Computed values

formula  system  functional  attractive force drawing F back to the surface after 6.17 fs [eV/Å]  attractive force drawing F back to the surface after 13.57 fs [eV/Å]  attractive force drawing F back to the surface after 21.19 fs [eV/Å]  attractive force drawing F back to the surface after 32.42 fs [eV/Å]  attractive force drawing F back to the surface after 45.57 fs [eV/Å]  attractive force drawing F back to the surface after 57.59 fs [eV/Å]
clean Al(100) + 3.1 F/nm²  recoil ejection of F from the surface, kick along the outward normal to the F atom, which has 1 F-Al bond to the surface and is outermost, 1.27 nm² cell at 0 K, one trajectory after a recoil of 8.192 eV  r²SCAN molecular dynamics  4.66  3.80  2.53  1.11  0.50  0.39